{"formula": "the reaction Si2H6* + F* → SiH3SiH2* + HF* on Si-terminated MnP-type RhSi(011) (axes b < a < c)", "xc": "harmonic transition-state theory on rev-vdW-DF2", "remark": "this method missed its lab check on barriers; the barrier may be far too high, as the path may not begin at the reactant's lowest pose; probably too high; only an estimate, as no saddle converged", "base-10 logarithm of the per-site forward rate constant in s⁻¹ at 200 °C and unit coverages": 3.7, "base-10 logarithm of the per-site forward rate constant in s⁻¹ at 300 °C and unit coverages": 5.8, "base-10 logarithm of the per-site forward rate constant in s⁻¹ at 400 °C and unit coverages": 7.3}
{"formula": "cleavage of hydrogen from surface-bound CH3NH, with CH2NH and H both staying adsorbed, on RuAl(100) terminated by aluminum", "xc": "harmonic transition-state theory on rev-vdW-DF2", "remark": "this method missed its lab check on barriers", "log10 k_fwd (s⁻¹) at 200 °C": 0.3, "log10 k_fwd (s⁻¹) at 300 °C": 2.6, "log10 k_fwd (s⁻¹) at 400 °C": 4.1, "log10 of the reverse reaction rate per site in s⁻¹ at unit coverages and 300 °C": 7.1}
{"formula": "the reaction SiOC(CH3)(CHC(CH3)(O))* → acac* + Si* on Mo(111)", "case": "acac: acetylacetonate", "xc": "harmonic transition-state theory on RPBE//rev-vdW-DF2", "remark": "the barrier may be too low, as DFT didn't follow the whole path", "log10 k_fwd (s⁻¹) at 200 °C": 10.5, "log10 k_fwd (s⁻¹) at 300 °C": 11.0, "log10 k_fwd (s⁻¹) at 400 °C": 11.4, "log10 of the reverse reaction rate per site in s⁻¹ at unit coverages and 300 °C": 4.3}
{"formula": "HF* dissociation to F* and H* on the Rh(111) surface", "xc": "harmonic transition-state theory on rev-vdW-DF2", "remark": "this method missed its lab check on barriers", "log10 k_fwd (s⁻¹) at 200 °C": 7.2, "log10 k_fwd (s⁻¹) at 300 °C": 8.0, "log10 k_fwd (s⁻¹) at 400 °C": 8.5, "log10 of the reverse reaction rate per site in s⁻¹ at unit coverages and 300 °C": 7.4, "log10 of the probability of reaction per surface impingement from the gas at 300 °C": -3.9}
{"formula": "CCCHCCHCC* → CCHCCHCC* + C* on Ru(10-15)", "xc": "harmonic transition-state theory on optB88-vdW//rev-vdW-DF2", "remark": "the same calculation in rev-vdW-DF2 missed its lab check on barriers; the barrier may be too low, as DFT didn't follow the whole path", "log10 k_fwd (s⁻¹) at 200 °C": -0.7, "log10 k_fwd (s⁻¹) at 300 °C": 1.6, "log10 k_fwd (s⁻¹) at 400 °C": 3.3, "log10 of the reverse reaction rate per site in s⁻¹ at unit coverages and 300 °C": 1.0}
{"formula": "reaction Cu(cod)* → Cu* + cod* on Cu(111)", "case": "cod: 1,5-cyclooctadiene", "xc": "harmonic transition-state theory on rev-vdW-DF2", "remark": "this method missed its lab check on barriers", "log10 k_fwd (s⁻¹) at 200 °C": 3.9, "log10 k_fwd (s⁻¹) at 300 °C": 5.5, "log10 k_fwd (s⁻¹) at 400 °C": 6.7, "log10 of the reverse reaction rate per site in s⁻¹ at unit coverages and 300 °C": 12.0}
{"formula": "surface reaction CN(ad) → C(ad) + N(ad) on Ir(111) with coadsorbed carbon at 3.9 atoms/nm²", "case": "1.03 nm² cell", "xc": "harmonic transition-state theory on optB88-vdW//rev-vdW-DF2", "remark": "the same calculation in rev-vdW-DF2 missed its lab check on clean surfaces' barriers; the barrier may be too high, as the path starts above the reactants' lowest state; the layer rearranges into a higher form than its reference, and a lower one may exist; the search may have missed a lower arrangement of the layer", "log10 k_fwd (s⁻¹) at 200 °C": -13.0, "log10 k_fwd (s⁻¹) at 300 °C": -8.6, "log10 k_fwd (s⁻¹) at 400 °C": -5.6, "log10 of the reverse reaction rate per site in s⁻¹ at unit coverages and 300 °C": -1.5}
{"formula": "the reaction Ti(N(CH3)2)(NH2)(Cp)* → Ti(N(CH3)2)(Cp)* + NH2* on N/Ti-terminated TiN(100)", "xc": "harmonic transition-state theory on RPBE//rev-vdW-DF2", "log10 k_fwd (s⁻¹) at 200 °C": -0.8, "log10 k_fwd (s⁻¹) at 300 °C": 1.6, "log10 k_fwd (s⁻¹) at 400 °C": 3.3, "log10 of the reverse reaction rate per site in s⁻¹ at unit coverages and 300 °C": 7.6}
{"formula": "Al(CH2CHCH2)I2* → AlI2* + CH2CHCH2* on Al/Co-terminated CoAl(110)", "xc": "harmonic transition-state theory on r2SCAN+rVV10//rev-vdW-DF2", "remark": "the same calculation in rev-vdW-DF2 missed its lab check on barriers; an adsorbate has partly split; close to its periodic image, so may depend on the cell's size; only an estimate, as no saddle converged; the slab's lower magnetic state isn't used", "log10 k_fwd (s⁻¹) at 200 °C": 4.4, "log10 k_fwd (s⁻¹) at 300 °C": 6.0, "log10 k_fwd (s⁻¹) at 400 °C": 7.1}
{"formula": "the reaction SiH3Br* → SiH2Br* + H* on Si-terminated Mo5Si3(110)", "xc": "harmonic transition-state theory on optB88-vdW//rev-vdW-DF2", "remark": "the same calculation in rev-vdW-DF2 missed its lab check on barriers; the barrier may be too low, as DFT didn't follow the whole path; it probably has a faster way to split", "log10 k_fwd (s⁻¹) at 200 °C": 12.7, "log10 k_fwd (s⁻¹) at 300 °C": 12.7, "log10 k_fwd (s⁻¹) at 400 °C": 12.7, "log10 of the reverse reaction rate per site in s⁻¹ at unit coverages and 300 °C": 5.9, "log10 of the probability of reaction per surface impingement from the gas at 300 °C": 0.0}
{"formula": "the reaction Ni(CH2CHCH)(Cp)* → Ni(Cp)* + CH2CHCH* on Ni(111)", "xc": "harmonic transition-state theory on rev-vdW-DF2", "remark": "this method missed its lab check on barriers", "log10 k_fwd (s⁻¹) at 200 °C": 10.6, "log10 k_fwd (s⁻¹) at 300 °C": 11.0, "log10 k_fwd (s⁻¹) at 400 °C": 11.3, "log10 of the reverse reaction rate per site in s⁻¹ at unit coverages and 300 °C": 11.4}
{"formula": "cleavage of hydrogen from surface-bound COOH, with CO2 and H both staying adsorbed, on TaSi2(10-12) terminated by silicon", "xc": "harmonic transition-state theory on RPBE//rev-vdW-DF2", "log10 k_fwd (s⁻¹) at 200 °C": 6.7, "log10 k_fwd (s⁻¹) at 300 °C": 7.8, "log10 k_fwd (s⁻¹) at 400 °C": 8.6}
{"formula": "the reaction Mo(N(CH3)2)4(NH)* → Mo(N(CH3)2)3(NH)* + N(CH3)2* on Mo/N-terminated β-Mo2N(001)", "xc": "harmonic transition-state theory on rev-vdW-DF2", "remark": "this method missed its lab check on barriers", "log10 k_fwd (s⁻¹) at 200 °C": 9.9, "log10 k_fwd (s⁻¹) at 300 °C": 10.4, "log10 k_fwd (s⁻¹) at 400 °C": 10.8, "log10 of the reverse reaction rate per site in s⁻¹ at unit coverages and 300 °C": 0.3}
{"formula": "reaction SiCl* → Cl* + Si* on Si-terminated tetragonal MoSi2(112) precovered with 4.8 Si per nm²", "case": "1.24 nm² cell", "xc": "harmonic transition-state theory on RPBE//rev-vdW-DF2", "remark": "the barrier may be far too high, as the path may not begin at the reactant's lowest pose; the surface itself rearranges; a lower path, on which other bonds change too, may exist", "log10 k_fwd (s⁻¹) at 200 °C": 0.1, "log10 k_fwd (s⁻¹) at 300 °C": 2.3, "log10 k_fwd (s⁻¹) at 400 °C": 3.9}
{"formula": "dissociation of SiCl2OCH(CH2N(CH3)2)(CH3)* into SiClOCH(CH2N(CH3)2)(CH3)* and Cl* on Si-terminated NiSi2(111)", "xc": "harmonic transition-state theory on optB88-vdW//rev-vdW-DF2", "remark": "the same calculation in rev-vdW-DF2 missed its lab check on barriers", "log10 k_fwd (s⁻¹) at 200 °C": 3.9, "log10 k_fwd (s⁻¹) at 300 °C": 5.6, "log10 k_fwd (s⁻¹) at 400 °C": 6.7, "log10 of the reverse reaction rate per site in s⁻¹ at unit coverages and 300 °C": 8.1}
{"formula": "the reaction CH3C(CH2)CH3* → CH3C(CH)CH3* + H* on Al-terminated γ-TiAl(110)", "xc": "harmonic transition-state theory on optB88-vdW//rev-vdW-DF2", "remark": "the same calculation in rev-vdW-DF2 missed its lab check on barriers", "log10 k_fwd (s⁻¹) at 200 °C": 3.9, "log10 k_fwd (s⁻¹) at 300 °C": 5.2, "log10 k_fwd (s⁻¹) at 400 °C": 6.1, "log10 of the reverse reaction rate per site in s⁻¹ at unit coverages and 300 °C": 3.6, "log10 of the probability of reaction per surface impingement from the gas at 300 °C": -6.0}